Calculated properties

r2SCAN gives the (100) Zr2CN surface (I41/amd) a work function of 2.6 eV.
r²SCAN+rVV10 gives the (110) Bi2Sr3O surface (Pbam) a work function of 3.7 eV.